Calculated properties

K6BrF5 (space group C2/m) | DFT-r2SCAN | electron effective mass m*: 0.52 m_0
NH4PO2F2 (space group Pnma) | r²SCAN+rVV10 | electron effective mass m*: 0.55 m_0
CoNb2O6 (space group P42/mnm) | r²SCAN+U | electron effective mass m*: 2.30 m_0
ZnBeTe2 (space group I-42d) | r²SCAN+rVV10 | electron effective mass m*: 0.38 m_0